monoclinic PdFeNaO$_{4}$ in P2/m by r2SCAN+U -> magnetization M 0.0 μ_B/atom